Task: estimate the DD-PBE0 on HSE06 geometries result for a substitutional Al impurity at the Hf site next to a substitutional Sc impurity at the Hf site in ferroelectric orthorhombic hafnia (charge -1, spin 1/2, about C1 symmetry, nucleus: Hf with 7 O at 2.05 to 2.25 Å, 3.61 Å from the atom with the most spin) (remark: this charge is never the stable one; the electron may be partly the host's own; the isotropic part lacks core polarization).
Answer: A_iso(¹⁷⁷Hf) -6.74 MHz and ¹⁷⁷Hf anisotropic hyperfine parameter b (A∥ = a + 2b) 0.24 MHz